At the HSE06 hybrid DFT level, Rb3Pb2CoF9 [P-3m1] shows a max. abs. magnetic moment per Co atom (within atomic spheres) of 2.65 μB. At the r2SCAN+rVV10 level, RbAgGa2Br8 [P-3] shows a theoretical energy gap of 2.89 eV.